| Crystal | Symmetry | System | Method | Remark | Formation energy [eV] |
|---|---|---|---|---|---|
| MgBa<sub>2</sub>SbO<sub>6</sub> | Fm-3m, cubic | neutral Sb<sub>i</sub> defect, 30-atom host supercell, chemical potentials taken from the elemental phases | HSE | doubtful: it includes the strain energy of another functional's geometry | -2.21 |
| Zn<sub>4</sub>Au<sub>3</sub>Ba<sub>2</sub>Ge | P-4m2, tetragonal | neutral Au<sub>i</sub> defect, 30-atom host supercell, chemical potentials taken from the elemental phases | rev-vdW-DF2 | doubtful: it includes the strain energy of another functional's geometry | 1.27 |
| Sc6IrO12 | R-3 | neutral Ir interstitial, 38-atom cell, from the pure elements | PET-OMat-S (machine-learned potential) | - | 1.86 |
| Li<sub>3</sub>As | P6<sub>3</sub>/mmc, hexagonal | neutral Ar<sub>i</sub> defect, 24-atom simulation cell, As-rich chemical potentials | GGA-PBEsol | - | 2.22 |
| InBiTe<sub>3</sub> | P-1, triclinic | neutral V<sub>Bi</sub> defect, 30-atom host supercell, chemical potentials taken from the elemental phases | MS1 | doubtful: it includes the strain energy of another functional's geometry | 0.86 |
| Sr3PdGa3 | P-1 | neutral Pd vacancy, 28-atom cell, from the pure elements | vdW-DF3-opt2 | doubtful: it includes the strain energy of another functional's geometry | 1.97 |
| In<sub>4</sub>Rh<sub>3</sub> | R-3m, rhombohedral | neutral V<sub>In</sub> defect (7-fold site), 28-atom simulation cell, Rh-rich chemical potentials | HSE | doubtful: it includes the strain energy of another functional's geometry | 2.05 |
| BaZnO2 | Cmcm | neutral Ba vacancy, 32-atom cell, from the pure elements | PBEsol+D3(BJ) | doubtful: it includes the strain energy of another functional's geometry | 8.54 |